Simulation summary

With r2SCAN, we obtain for Ga2Cr3VC2 in P3m1, trigonal a calculated band gap of 0.00 eV.
Calculations on ReSc6O12 in R-3, rhombohedral with r²SCAN+rVV10 yield a calculated band gap of 0.44 eV.
With HSEsol, we obtain for Cu15KCs16Se16 in C2/m, monoclinic a calculated band gap of 2.52 eV.
With r²SCAN+U, we obtain for MoMgLa2O6 in P-1, triclinic a calculated band gap of 1.56 eV.
As measured, Mg2Si (Fm-3m) has a band gap of 0.77 eV (antifluorite, 0 K). Calculations on beta-dimagnesium silicide with r²SCAN+rVV10 yield a calculated band gap of 0.41 eV.
With HSE06+D3, we obtain for Bi2Pb2Te4S in P-3m1, trigonal a calculated band gap of 0.72 eV.
Calculations on Cd3Au2 in P-3m1, trigonal with r2SCAN yield a calculated band gap of 0.00 eV.
Calculations on CaB2C6 in Amm2, orthorhombic with an optimally tuned hybrid yield a calculated band gap of 0.95 eV.
With HSE06+D3, we obtain for ordered Hg0.5Cd0.25Zn0.25S in I-4, tetragonal a calculated band gap of 1.51 eV.
Experimentally, BaCu2SnS4 (P31) has a band gap of 2.05 eV. Calculations on BaCu2SnS4 (barium copper tin sulfide) in Ama2, orthorhombic with HSE06 yield a calculated band gap of 2.02 eV.
Calculations on Rb2TeO3 (rubidium tellurite) in C2/m, monoclinic with G0W0 with spin-orbit coupling yield a calculated band gap of 6.25 eV.
Calculations on Sn2Ba3 in P43212, tetragonal (start: r²SCAN) with GW (G₀W₀@r²SCAN) yield a calculated band gap of 0.77 eV.
Calculations on Ir8TaAs23 in Pm, monoclinic with HSE06 yield a calculated band gap of 0.92 eV.
Calculations on W4Hf9Se in P63/mmc, hexagonal with r2SCAN yield a calculated band gap of 0.00 eV.
With HSE06, we obtain for Hf24Ge7SiO64 in P-42m a calculated band gap of 6.36 eV.
With HSE06, we obtain for In15MoSe16S8 in Cm a calculated band gap of 1.48 eV.